Crystal  Symmetry  Case  experiment  Functional  Formation energy per atom [eV/atom]
NTa3  P6_322  -  -  DFT-r2SCAN  -0.73
C2Ca2GaN5  Pmn2_1  -  -  DFT-r2SCAN  -0.84
Ni3O9Pb2  I23  -  -  DFT-r2SCAN  -0.89
F9LiMn2  P321  -  -  DFT-r2SCAN  -2.73
Co3MnO8  P-3m1  -  -  DFT-r2SCAN  -1.25
RhSbSe5Zr  Pm  without spin polarization  -  r2SCAN+rVV10  -0.79
Ga9W  P4/mmm  -  -  DFT-r2SCAN  0.17
F7NiZr  P2_1/c  -  -  r2SCAN+U+rVV10  -3.04
Cu10LiNi2S16Ta4  P-4m2  -  -  r2SCAN+rVV10  -0.70
AuPdPt2  P4/mmm  -  -  DFT-r2SCAN  0.03
Cu2P2Pt  Cmmm  -  -  r2SCAN+rVV10  -0.06
BeGa2GeN4  Pc  -  -  DFT-r2SCAN  -0.68
R-niobium pentoxide  C2/m  without spin polarization  Nb2O5 (phase not stated): formation enthalpy = -1945.4 kJ/mol, or -2.8805 eV/atom  r2SCAN+rVV10  -2.90
AuCrF7  P2_1  -  -  r2SCAN+U+rVV10  -1.92
Ag9Ga15Pd8  C2/m  without spin polarization  -  DFT-r2SCAN  -0.32
Cu2HfO3  P2_1/c  -  -  r2SCAN+rVV10  -2.12